Relaxed structures from a DFT study of the ligand transfer Cl* + Htfac → tfac* + HCl (tfac = trifluoroacetylacetonate), which hands tfac to a top Mg atom (originally bonded to 5 Cl) on MgCl2(10-14)

They can include metastable forms and reference structures, such as a clean host or a free molecule. Learned potentials proposed many of the starting structures, and made any amorphous part.

A slab (C5Cl48F3H5Mg24O2), relaxed in r2SCAN+rVV10 with the first 18 atoms held:
87
Lattice="13.0282 0 0 -5.1109 11.9838 0 0 0 27.5" pbc="T T F"
Cl 9.892 1.832 6.002
Cl 6.869 3.83 6.003
Cl 3.846 5.826 6.003
Cl 0.823 7.823 6.002
Cl -2.2 9.82 6
Cl 7.805 11.818 6
Cl 5.068 1.102 6.438
Cl 2.045 3.099 6.439
Cl -0.978 5.096 6.438
Cl 9.027 7.093 6.437
Cl 6.004 9.091 6.437
Cl 2.981 11.088 6.437
Mg 7.574 1.609 6.532
Mg 4.551 3.606 6.533
Mg 1.528 5.603 6.533
Mg -1.496 7.6 6.531
Mg 8.51 9.597 6.531
Mg 5.486 11.595 6.531
Mg 4.961 0.939 8.923
Mg 1.93 2.927 8.922
Mg -1.088 4.919 8.918
Mg 8.915 6.923 8.912
Mg 5.894 8.93 8.917
Mg 2.874 10.929 8.923
Cl 2.51 0.505 8.976
Cl 7.433 1.395 8.963
Cl -0.52 2.496 8.982
Cl 4.405 3.387 8.96
Cl 9.482 4.489 8.958
Cl 1.384 5.38 8.956
Cl 6.458 6.505 8.961
Cl -1.641 7.376 8.954
Cl 3.44 8.505 8.974
Cl 8.366 9.38 8.954
Cl 0.421 10.5 8.977
Cl 5.344 11.382 8.959
Cl 4.895 0.843 11.441
Cl 1.873 2.836 11.438
Cl -1.146 4.837 11.417
Cl 8.857 6.836 11.408
Cl 5.833 8.836 11.433
Cl 2.811 10.83 11.442
Mg 2.449 0.419 11.493
Mg -0.594 2.408 11.508
Cl 6.93 3.985 11.507
Mg 9.416 4.373 11.453
Cl 3.926 5.966 11.456
Mg 6.411 6.414 11.472
Cl 0.904 7.954 11.465
Mg 3.382 8.419 11.488
Cl -2.108 9.94 11.474
Mg 0.364 10.413 11.491
Cl 7.909 11.933 11.474
Cl 10.001 1.951 11.585
Cl 9.37 4.386 13.888
Mg 3.771 5.756 13.867
Mg 0.765 7.744 13.883
Mg -2.238 9.745 13.895
Mg 7.768 11.737 13.898
Cl 2.362 0.248 13.99
Cl -0.599 2.258 13.994
Mg 6.857 3.841 13.985
Cl 6.283 6.326 13.976
Cl 3.266 8.249 13.987
Cl 0.26 10.242 13.986
Mg 9.91 1.798 14.149
Cl 7.498 1.54 14.219
Cl 1.456 5.523 14.423
Cl 5.469 11.483 14.415
Cl 4.514 3.585 14.489
Cl -1.541 7.532 14.508
Cl 8.484 9.512 14.489
H 8.159 2.991 16.139
O 9.825 2.361 16.181
O 7.627 3.817 16.295
H 7.798 6.585 16.347
F -0.464 3.895 16.921
C 10.302 3.207 16.967
C 8.361 4.675 16.995
F 12.185 1.776 17.201
C 7.708 5.971 17.252
C 9.635 4.363 17.412
H 6.643 5.837 17.445
C 11.744 2.999 17.476
H 10.162 5.065 18.04
H 8.187 6.499 18.072
F -1.24 3.171 18.811

A slab (C5Cl48F3H5Mg24O2), relaxed in r2SCAN+rVV10 with the first 18 atoms held:
87
Lattice="13.0282 0 0 -5.1109 11.9838 0 0 0 27.5" pbc="T T F"
Cl 9.892 1.832 6.002
Cl 6.869 3.83 6.003
Cl 3.846 5.826 6.003
Cl 0.823 7.823 6.002
Cl -2.2 9.82 6
Cl 7.805 11.818 6
Cl 5.068 1.102 6.438
Cl 2.045 3.099 6.439
Cl -0.978 5.096 6.438
Cl 9.027 7.093 6.437
Cl 6.004 9.091 6.437
Cl 2.981 11.088 6.437
Mg 7.574 1.609 6.532
Mg 4.551 3.606 6.533
Mg 1.528 5.603 6.533
Mg -1.496 7.6 6.531
Mg 8.51 9.597 6.531
Mg 5.486 11.595 6.531
Mg 4.962 0.94 8.922
Mg 1.931 2.928 8.922
Mg -1.088 4.921 8.919
Mg 8.915 6.923 8.914
Mg 5.895 8.931 8.917
Mg 2.875 10.93 8.923
Cl 2.511 0.507 8.976
Cl 7.434 1.396 8.962
Cl -0.52 2.497 8.982
Cl 4.406 3.388 8.959
Cl 9.482 4.491 8.96
Cl 1.384 5.382 8.956
Cl 6.458 6.507 8.963
Cl -1.641 7.377 8.954
Cl 3.441 8.506 8.974
Cl 8.367 9.382 8.954
Cl 0.422 10.501 8.977
Cl 5.345 11.383 8.959
Cl 4.897 0.845 11.44
Cl 1.875 2.839 11.436
Cl -1.147 4.839 11.42
Cl 8.856 6.836 11.411
Cl 5.833 8.837 11.435
Cl 2.813 10.831 11.441
Mg 2.451 0.422 11.492
Mg -0.594 2.41 11.507
Cl 6.928 3.984 11.498
Mg 9.416 4.375 11.457
Cl 3.927 5.968 11.456
Mg 6.411 6.416 11.475
Cl 0.906 7.956 11.465
Mg 3.383 8.42 11.488
Cl -2.105 9.943 11.472
Mg 0.366 10.415 11.49
Cl 7.911 11.935 11.473
Cl 10.001 1.954 11.588
Cl 9.353 4.383 13.893
Mg 3.771 5.755 13.867
Mg 0.768 7.746 13.883
Mg -2.234 9.75 13.894
Mg 7.772 11.743 13.898
Cl 2.367 0.255 13.988
Cl -0.595 2.263 13.99
Mg 6.849 3.826 13.97
Cl 6.285 6.317 13.98
Cl 3.267 8.251 13.987
Cl 0.264 10.245 13.984
Cl 7.501 1.532 14.224
Mg 9.914 1.805 14.155
Cl 1.458 5.526 14.426
Cl 5.474 11.489 14.422
Cl 4.51 3.58 14.482
Cl -1.538 7.537 14.507
Cl 8.489 9.521 14.486
O 9.839 2.373 16.184
H 8.157 2.966 16.161
O 7.609 3.778 16.333
H 6.741 6.03 16.761
F -0.467 3.956 16.864
C 10.309 3.233 16.959
C 8.329 4.647 17.028
F 12.219 1.837 17.189
H 8.289 6.754 17.258
C -1.266 3.059 17.448
C 9.625 4.375 17.408
C 7.625 5.898 17.38
H 10.145 5.093 18.025
H 7.317 5.859 18.428
F -1.202 3.256 18.779

A slab (C5Cl48F3H5Mg24O2), relaxed in r2SCAN+rVV10 with the first 18 atoms held:
87
Lattice="13.0282 0 0 -5.1109 11.9838 0 0 0 27.5" pbc="T T F"
Cl 9.892 1.832 6.002
Cl 6.869 3.83 6.003
Cl 3.846 5.826 6.003
Cl 0.823 7.823 6.002
Cl -2.2 9.82 6
Cl 7.805 11.818 6
Cl 5.068 1.102 6.438
Cl 2.045 3.099 6.439
Cl -0.978 5.096 6.438
Cl 9.027 7.093 6.437
Cl 6.004 9.091 6.437
Cl 2.981 11.088 6.437
Mg 7.574 1.609 6.532
Mg 4.551 3.606 6.533
Mg 1.528 5.603 6.533
Mg -1.496 7.6 6.531
Mg 8.51 9.597 6.531
Mg 5.486 11.595 6.531
Mg 4.963 0.938 8.918
Mg 1.932 2.929 8.914
Mg -1.097 4.926 8.919
Mg 8.914 6.921 8.921
Mg 5.897 8.929 8.921
Mg 2.876 10.928 8.923
Cl 2.512 0.505 8.962
Cl 7.434 1.393 8.96
Cl -0.528 2.496 8.96
Cl 4.408 3.388 8.956
Cl 9.479 4.498 8.983
Cl 1.379 5.381 8.955
Cl 6.459 6.504 8.975
Cl -1.643 7.381 8.955
Cl 3.443 8.503 8.976
Cl 8.366 9.378 8.957
Cl 0.424 10.498 8.974
Cl 5.346 11.381 8.962
Cl 4.9 0.844 11.435
Cl 1.875 2.841 11.411
Cl -1.149 4.84 11.419
Cl 8.853 6.834 11.438
Cl 5.833 8.831 11.44
Cl 2.809 10.831 11.441
Mg 2.446 0.426 11.474
Mg -0.608 2.39 11.456
Cl 6.936 3.97 11.473
Mg 9.427 4.397 11.509
Cl 3.921 5.959 11.471
Mg 6.404 6.416 11.492
Cl 0.912 7.949 11.463
Mg 3.386 8.418 11.489
Cl -2.102 9.948 11.456
Mg 0.367 10.41 11.488
Cl 7.926 11.934 11.506
Cl 9.962 1.979 11.585
Cl -0.581 2.345 13.893
Mg 6.81 3.765 13.896
Mg 3.792 5.763 13.892
Mg 0.773 7.737 13.881
Mg -2.236 9.721 13.867
Cl 2.411 0.27 13.979
Cl 9.29 4.332 13.994
Cl 6.28 6.269 13.988
Cl 3.269 8.254 13.984
Cl 0.257 10.235 13.986
Mg 7.816 11.802 13.983
Mg 9.853 1.832 14.144
Cl 5.446 11.494 14.21
Cl 7.476 1.55 14.414
Cl -1.54 7.502 14.423
Cl 4.483 3.551 14.485
Cl 1.483 5.534 14.502
Cl 8.503 9.549 14.484
H 11.624 0.674 16.131
O 10.401 1.971 16.177
O 12.59 0.5 16.295
H 2.054 1.691 16.382
F 10.759 5.085 16.921
C 0.066 1.5 17.009
C 10.994 2.731 16.971
F 8.949 3.919 17.205
C 1.509 1.388 17.284
C -0.714 2.556 17.424
H 1.782 0.353 17.492
C 10.248 3.983 17.478
H 1.808 2.039 18.101
H -0.273 3.307 18.062
F 10.391 4.092 18.813

A slab (C5Cl47F3H4Mg24O2), relaxed in r2SCAN+rVV10 with the first 18 atoms held:
85
Lattice="13.0282 0 0 -5.1109 11.9838 0 0 0 27.5" pbc="T T F"
Cl 9.892 1.832 6.002
Cl 6.869 3.83 6.003
Cl 3.846 5.826 6.003
Cl 0.823 7.823 6.002
Cl -2.2 9.82 6
Cl 7.805 11.818 6
Cl 5.068 1.102 6.438
Cl 2.045 3.099 6.439
Cl -0.978 5.096 6.438
Cl 9.027 7.093 6.437
Cl 6.004 9.091 6.437
Cl 2.981 11.088 6.437
Mg 7.574 1.609 6.532
Mg 4.551 3.606 6.533
Mg 1.528 5.603 6.533
Mg -1.496 7.6 6.531
Mg 8.51 9.597 6.531
Mg 5.486 11.595 6.531
Mg 4.962 0.939 8.92
Mg 1.935 2.932 8.915
Mg -1.093 4.932 8.924
Mg 8.913 6.918 8.925
Cl 3.442 8.497 8.942
Mg 5.896 8.928 8.917
Mg 2.875 10.927 8.916
Cl 2.504 0.512 8.982
Cl 7.441 1.391 8.962
Cl -0.52 2.511 8.998
Cl 4.411 3.387 8.953
Cl 9.493 4.491 9.008
Cl 1.382 5.385 8.954
Cl 6.461 6.507 8.972
Cl -1.647 7.384 8.954
Cl 8.361 9.381 8.959
Cl 0.422 10.502 8.964
Cl 5.345 11.38 8.962
Cl 4.91 0.845 11.433
Cl 1.904 2.856 11.422
Cl 6.965 3.96 11.448
Cl -1.138 4.875 11.442
Cl 3.924 5.932 11.414
Cl 8.845 6.847 11.434
Cl 0.873 7.946 11.406
Mg 3.346 8.37 11.437
Cl 5.802 8.823 11.444
Cl -2.118 9.971 11.446
Cl 2.814 10.801 11.429
Mg 2.454 0.438 11.503
Mg -0.556 2.459 11.517
Mg 9.439 4.404 11.542
Mg 6.404 6.396 11.492
Mg 0.36 10.411 11.477
Cl 7.88 11.972 11.521
Cl 10.056 1.969 11.68
Mg 3.776 5.662 13.828
Mg 0.71 7.684 13.821
Mg 6.87 3.674 13.869
Cl 3.199 8.193 13.919
Mg -2.236 9.784 13.865
Mg 7.75 11.888 13.948
Cl 2.397 0.292 13.988
Cl -0.483 2.372 13.991
Cl 9.276 4.391 14
Cl 6.236 6.251 13.97
Cl 0.262 10.217 13.961
Cl 7.637 1.45 14.231
Mg 10.055 1.935 14.254
Cl 4.535 3.463 14.377
Cl 1.452 5.472 14.363
Cl -1.603 7.534 14.383
Cl 8.452 9.627 14.379
O 10.942 0.007 14.719
H 5.604 9.433 14.718
C 5.509 9.832 15.725
C 5.316 11.309 15.706
O 10.033 2.211 16.213
H 4.687 9.345 16.245
H 6.432 9.592 16.26
C 4.644 11.9 16.773
C 9.666 1.296 16.981
H 4.241 11.244 17.529
F 8.045 2.639 18.042
C 9.064 1.808 18.301
F 9.99 2.489 18.99
F 8.603 0.826 19.089
